Q: What does DFT (LDA) give for MoSbF6 [P-3] (remark: not the ground state; doubtful: it includes the strain energy of another functional's geometry)?
A: The energy relative to the R-3 order is 20.19 meV/atom.

Task: estimate the vdW-DF2 result for CrGaF6 [P-3] (remark: doubtful: it includes the strain energy of another functional's geometry).
Answer: energy relative to the R-3 order -1.160 meV/atom

Q: What does N12 give for CuPbF6 [P-3] (remark: doubtful: it includes the strain energy of another functional's geometry)?
A: The energy relative to the R-3 order is 43.62 meV/atom.

Task: estimate the DFT (LDA) result for cadmium hafnate (CdHfO3) [R3] (ordered R3 structure with 88% unlike-atom pairs) (remark: doubtful: it includes the strain energy of another functional's geometry).
Answer: energy relative to the R-3 order 19.75 meV/atom